## Ag4Cu intermetallic [P4/mmm], Mg substituting for Ag (MgAg) (site 5 of 5), x_Mg = 6.25%
PBEsol results
remark: doubtful: differences from other cells or methods may come from unequal k-meshes, smearings or other settings
density of states within about 0.4 eV of the Fermi energy: 0.273 states/eV per atom

## Sr2PtH4 (strontium platinum hydride) [I4/mmm], neutral Pt interstitial (Pt_i), supercell size: 35 atoms
HSE06 results
calculated maximum bandgap in the neighbourhood of the Fermi energy: 1.424 eV
calculated energy gap between occupied and unoccupied states: 0.000 eV

## In7P2As2Sb3 [Cm], Bi substituting for As (site 2 of 2), 1 in 6
HSE06 results
ΔE_sub: 0.72 eV

## MgTi2C [R3m], (11-20) surface, 9.2 Å film
r²SCAN results
density of states within about 0.2 eV of the Fermi energy: 0.741 states/eV per atom

## VPtB [Cmcm], (001) surface, 5.8 Å film
HSE06 results
calculated energy gap: 0.00 eV

## Mg2Zn5O7 (magnesium zinc oxide) [Imm2], Cu substituting for Zn (CuZn) (site 1 of 3), 1 out of 10
HSE06 results
calculated maximum bandgap in the neighbourhood of the Fermi energy: 2.765 eV
calculated energy gap between occupied and unoccupied states: 2.765 eV
cell spin magnetic moment: 1 μB
max. atomic spin moment ms: 0.764 μB

## Mg3Cd4S6Se [Cm], Bi substituting for S (site 2 of 6), 1 in 12
PBEsol results
remark: doubtful: it relaxed to a cell whose proportions differ from the given one's by over 8%
cell spin magnetic moment: 0.333 μB
max. atomic spin moment ms: 0.097 μB

## Hf4Ti2Si3Ge [Amm2]
LDA results
density of states within about 0.4 eV of the Fermi energy: 0.799 states/eV per atom